First-principles data

compound & space group & theory & result \\
\hline
Sr2RhH7 & C2/c & r2SCAN & per-atom electron population of the occupied Rh(4d) states 8.3; mean energy of the filled rhodium 4d states measured from the valence band edge -1.62 eV; per-atom electron population of the occupied H(1s) states 1.4; mean energy of the filled hydrogen 1s states measured from the valence band edge -2.17 eV \\
Tl3PaPu2S6 & C2/m & r2SCAN+rVV10 & per-atom electron population of the occupied Tl(6s) states 1.9; occupied Tl 6s band centre relative to E$_{F}$ -5.82 eV; per-atom electron population of the occupied Tl(6p) states 0.9; per-atom electron population of the occupied Pa(6d) states 2.4; per-atom electron population of the occupied Pa(5f) states 1.8; occupied Pa 5f band centre relative to E$_{F}$ -1.47 eV \\
CeY2PuO8 & Pmmm & r2SCAN+U & per-atom electron population of the occupied Ce(5d) states 1.4; mean energy of the filled cerium 5d states measured from the valence band edge -3.04 eV; per-atom electron population of the occupied Ce(4f) states 0.8; mean energy of the filled cerium 4f states measured from the valence band edge -1.43 eV; per-atom electron population of the occupied Y(4d) states 1.1; mean energy of the filled yttrium 4d states measured from the valence band edge -2.87 eV \\
orthorhombic TlCuZrTe$_{2}$Se & Cmcm, #63 & r2SCAN+rVV10 & per-atom electron population of the occupied Tl(6s) states 1.9; mean energy of the filled thallium 6s states measured from the valence band edge -5.37 eV; per-atom electron population of the occupied Tl(6p) states 1.1; per-atom electron population of the occupied Cu(3d) states 9.7; mean energy of the filled copper 3d states measured from the valence band edge -2.76 eV; per-atom electron population of the occupied Zr(4d) states 2.9 \\
orthorhombic ReAl$_{6}$ & Cmcm, #63 & r2SCAN & per-atom electron population of the occupied Re(5d) states 6.6; occupied Re 5d band centre relative to E$_{F}$ -2.69 eV; per-atom electron population of the occupied Al(3p) states 2.1; occupied Al 3p band centre relative to E$_{F}$ -4.19 eV \\
triclinic C$_{16}$H$_{18}$Cl$_{2}$N$_{2}$O$_{10}$Pd & P$\bar{1}$, #2 & r2SCAN+rVV10 & per-atom electron population of the occupied N(2p) states 3.2; mean energy of the filled nitrogen 2p states measured from the valence band edge -5.20 eV; per-atom electron population of the occupied H(1s) states 0.6; mean energy of the filled hydrogen 1s states measured from the valence band edge -6.41 eV; per-atom electron population of the occupied Pd(4d) states 8.7; mean energy of the filled palladium 4d states measured from the valence band edge -1.55 eV \\
orthorhombic Fr$_{2}$Mg$_{3}$S$_{4}$ & Ibam, #72 & r2SCAN+rVV10 & per-atom electron population of the occupied S(3p) states 5.4; mean energy of the filled sulfur 3p states measured from the valence band edge -1.02 eV \\
monoclinic Zr$_{4}$CoNiP$_{2}$ & Pm, #6 & r2SCAN & per-atom electron population of the occupied P(3p) states 3.8; occupied P 3p band centre relative to E$_{F}$ -4.25 eV \\
orthorhombic Co$_{2}$CuGe$_{2}$ & Pmma, #51 & r2SCAN & per-atom electron population of the occupied Ge(4p) states 2.9; occupied Ge 4p band centre relative to E$_{F}$ -4.31 eV \\
orthorhombic Hf$_{2}$Sb$_{2}$S$_{7}$ & Imm2, #44 & r2SCAN+rVV10 & per-atom electron population of the occupied Hf(5d) states 2.7; per-atom electron population of the occupied Sb(5s) states 1.8; mean energy of the filled antimony 5s states measured from the valence band edge -8.25 eV; per-atom electron population of the occupied Sb(5p) states 2.4; per-atom electron population of the occupied S(3p) states 4.6; mean energy of the filled sulfur 3p states measured from the valence band edge -2.54 eV \\
orthorhombic FrKAu$_{2}$ & Amm2, #38 & r2SCAN & per-atom electron population of the occupied K(3p) states 6.0; mean energy of the filled potassium 3p states measured from the valence band edge -15.09 eV; per-atom electron population of the occupied Au(5d) states 9.9; mean energy of the filled gold 5d states measured from the valence band edge -3.30 eV \\
rhombohedral CaHf(SO$_{4}$)$_{3}$ & R3c, #161 & r2SCAN & per-atom electron population of the occupied Hf(5d) states 1.7; mean energy of the filled hafnium 5d states measured from the valence band edge -4.63 eV; per-atom electron population of the occupied S(3p) states 1.2; mean energy of the filled sulfur 3p states measured from the valence band edge -6.09 eV; per-atom electron population of the occupied O(2p) states 4.9; mean energy of the filled oxygen 2p states measured from the valence band edge -2.83 eV \\